Simulation summary

DFT (PBEsol) gives ScAgCuIn in F-43m (remark: without LO-TO splitting) a top optical phonon of 215 cm⁻¹.
r2SCAN+SOC gives Mg3Y3PdAuCu in P3 a density of states within about 0.4 eV of the Fermi level of 0.715 states/eV per atom.
HSE06 hybrid DFT predicts that a neutral missing zinc atom (next to 2 Pd and 10 Zn) in PdZn7 in Fm-3m (32-atom simulation cell, Pd-rich chemical potentials) (remark: doubtful: it includes the strain energy of another functional's geometry) has a defect formation energy of -0.01 eV.
mBEEF predicts that a neutral hafnium-on-gallium antisite defect in Hf4GaSnN2 in P-6m2 (32-atom supercell) has a density of states within about 0.4 eV of the Fermi level of 0.395 states/eV per atom.
rVV10+SOC gives a two-dimensional crystal of GeTiTe3 in R-3 (1 layer thick) a work function of 4.64 eV.
r2SCAN meta-GGA gives MgIrGe in P4/nmm a lattice constant a of 4.102 Å and a lattice constant c of 6.111 Å.
MACE-MPA-0 (machine-learned potential) predicts that Pd9Te16N2 in C2/m (close pair) has an interaction energy of the pair (negative for attraction) of -0.445 eV.
r2SCAN meta-GGA predicts that MgMo2Rh3 in P4/mmm has a calculated band gap of 0.00 eV.
rev-vdW-DF2 predicts that the (110) surface plane of Ti3Ir2Pt in P4/mmm (8.1 Å thick film) (remark: doubtful: it includes the strain energy of another functional's geometry) has a surface energy of 2.52 J/m².
r2SCAN meta-GGA gives strontium-site lanthanum in Sr2IrNiO6 in I4/m (site fraction 1/8) a largest spin moment on one atom of 1.750 μB.
HISS predicts that a film with its surfaces parallel to the (010) planes of MgCd4Se5 (approximately 9 Å thick, {110} in cubic notation) has an electron affinity of 3.84 eV.
HSE06 hybrid DFT predicts that Ti3MoCo2Si2Ge in Pm (remark: doubtful: it includes the strain energy of another functional's geometry) has an energy of formation of -0.61 eV per atom.
MACE-MPA-0 (machine-learned potential) gives TaWCr2 in Fm-3m an energy of formation of -0.02 eV per atom.
HISS gives the (001) surface plane of magnesium sesquicarbide in Pnnm (3.7 Å thick film) a calculated smallest direct gap of 2.480 eV.
HSE06 hybrid DFT predicts that titanium-site ruthenium (6-fold site) in titanium monoxide in P-62m (site fraction 1/18) (remark: doubtful: the cell isn't fully relaxed) has a substitution energy of 5.04 eV.
r2SCAN meta-GGA gives a neutral gallium-on-calcium antisite defect in CaCoGa4 in Pmma (24-atom supercell) a mean outward shift of the defect site's first shell of neighbours of -0.049 Å and a largest shift of a host atom of 0.146 Å.
HSE06 hybrid DFT gives a neutral Pd vacancy (next to 12 Pd) in Pd7Te in Fm-3m (32-atom cell) a density of states within about 0.4 eV of the Fermi level of 0.854 states/eV per atom.
r2SCAN meta-GGA gives TaMo2 in Fd-3m an energy of formation of 0.04 eV per atom.
r2SCAN+D3(BJ) gives the (10-10) surface plane of CaPd4Ga2Al in R-3m (3.7 Å thick film) (remark: doubtful) a density of states within about 0.2 eV of the Fermi level of 0.357 states/eV per atom.
GW (G0W0@PBEsol) gives calcium hexafluorotitanate in Fm-3m a calculated smallest direct gap of 9.702 eV.
HSE06 hybrid DFT predicts that gold-site zinc in CaPd2Au4 in I4/mmm (site fraction 1/16) has a substitution energy of -0.49 eV.
r2SCAN meta-GGA gives the (100) surface plane of YScAg4 in Cmmm (7.6 Å thick film) a surface energy of 1.09 J/m².
WC gives the (100) surface plane of LaPtGe3 in I4mm (9.0 Å thick film) (remark: doubtful) a density of states within about 0.2 eV of the Fermi level of 0.295 states/eV per atom.
HSE06 hybrid DFT gives the (110) surface of Sc5PdNi4 in P4/mmm (8.9 Å film) a work function of 3.48 eV.
HSE12s predicts that the (001) surface of Ti3W in Cmcm (6.6 Å film) has a calculated band gap of 0.00 eV.
HSE06 hybrid DFT predicts that GaAl5P5As in Pm has a calculated widest gap near the Fermi level of 2.136 eV and a calculated gap between filled and empty levels of 2.136 eV.
r2SCAN meta-GGA gives a neutral missing oxygen atom in Ag3O in P-31m (24-atom simulation cell, O-rich chemical potentials) a defect formation energy of 0.82 eV.
r2SCAN meta-GGA predicts that the (100) surface plane of Co3Ga2Ge2 in Immm (9.7 Å thick film) has a work function of 4.77 eV.
HSE12s predicts that a neutral Sn-on-Te antisite (next to 3 Sn) in SnMoTe4 in P-6m2 (24-atom cell) (remark: doubtful) has a density of states within about 0.4 eV of the Fermi level of 0.258 states/eV per atom.
HSE06 hybrid DFT predicts that the (110) surface of VPdAu in I4mm (5.8 Å film) has a density of states within about 0.2 eV of the Fermi level of 0.396 states/eV per atom.
HSE06 hybrid DFT predicts that oxygen-site arsenic (site 2 of 6) in Sc3ZrO6 in P21/m (site fraction 1/24) has a substitution energy of 7.44 eV.
HSE03 gives the (11-20) surface plane of AgTlO2 in R-3m (12.0 Å thick film) a calculated band gap of 0.53 eV.